{"formula": "La1 O6 Sb1 Zr1", "sg": "P312", "xc": "r2SCAN+D3(BJ)-ATM", "remark": "without LO-TO splitting", "top zone-centre optical mode [cm^-1]": 661}
{"formula": "As1 Li1 Sn1", "sg": "R3̄m", "xc": "DFT-PBEsol", "remark": "without LO-TO splitting", "top zone-centre optical mode [cm^-1]": 331}
{"formula": "C2 F4", "sg": "P2₁/c", "case": "at p = 1 GPa", "xc": "HSE06+D3", "remark": "without LO-TO splitting", "top zone-centre optical mode [cm^-1]": 1957}
{"formula": "Al2 As1 Bi1", "sg": "I4̄2d", "xc": "DFT-r2SCAN", "remark": "without LO-TO splitting", "top zone-centre optical mode [cm^-1]": 356}